{"compound": "hexagonal Zr3Si3Sb8", "space_group": "P-6", "method": "PBEsol", "formation energy [eV/atom]": 0.02}
{"compound": "tetragonal ordered Si0.5Ge0.5", "space_group": "I-4m2", "system": "at 2 GPa", "method": "GFN1-xTB (tight binding)", "density of states within about 0.2 eV of the Fermi level [states/eV per atom]": 0.432, "mean Fermi velocity [10⁵ m/s]": 10.36, "enthalpy relative to the wurtzite structure [meV/atom]": 343.8}
{"compound": "SnZrO3", "space_group": "R3m", "system": "-0.5% biaxial strain in the (0001) plane", "method": "r2SCAN", "volume [Å³/atom]": 14.6}
{"compound": "Cu2NiPb", "space_group": "Fm-3m", "method": "PBEsol", "formation energy [eV/atom]": 0.26}
{"compound": "tetragonal Ti3NbCo8", "space_group": "P-4m2", "method": "PBEsol", "density of states within about 0.4 eV of the Fermi level [states/eV per atom]": 1.421}
{"compound": "RhCo", "space_group": "P-6m2", "method": "SevenNet-l3i5 (machine-learned potential)", "elastic constant C44 [GPa]": 67.85}
{"compound": "trigonal LaTiO3", "space_group": "P-3m1", "system": "at 5 GPa", "method": "PBE", "change in volume [%]": -3.665}
{"compound": "orthorhombic CsPbCl3", "space_group": "Amm2", "method": "PBE+D3", "formation energy [eV/atom]": -1.73}